Calculated properties

aminated monoclinic HfO2(001), with 3.8 bridging NH2 and 3.8 bridging OH per nm², reaction Ru(tmm)(CO)3 → Ru(tmm)(CO)2* + CO (Ru(tmm)(CO)3 = tricarbonyl(trimethylenemethane)ruthenium), 1.06 nm² cell, gas at 10 Pa by transition-state theory on r2SCAN+rVV10 (remark: this method missed its lab check on sticking probabilities; a lower path may exist; a lower, reacted state exists; the slab has a lower form) => log10 of the net rate per site in s⁻¹, ignoring competing reactions (150 °C) -12.1, log10 of the net rate per site in s⁻¹, ignoring competing reactions (250 °C) -9.8, log10 of the net rate per site in s⁻¹, ignoring competing reactions (350 °C) -8.1, log10 of the net rate per site in s⁻¹, ignoring competing reactions (450 °C) -6.9